Within vdW-DF2, NbCs2O3F (No. 107) (remark: without LO-TO splitting) is found to have a top zone-centre optical mode of 744 cm^-1.
Within MACE-MPA-0+D3(BJ) (machine-learned potential), C10H10Cl4N2Pt (No. 12) (pressurized to 2 GPa) (remark: without LO-TO splitting) is found to have a top zone-centre optical mode of 3203 cm^-1.
Al6Pb5 (R-3c) was studied in GGA-PBEsol (remark: without LO-TO splitting), where its top zone-centre optical mode equals 287 cm^-1.
Within GGA-PBEsol, HfAg3LiTe4 (No. 215) (remark: without LO-TO splitting) is found to have a top zone-centre optical mode of 254 cm^-1.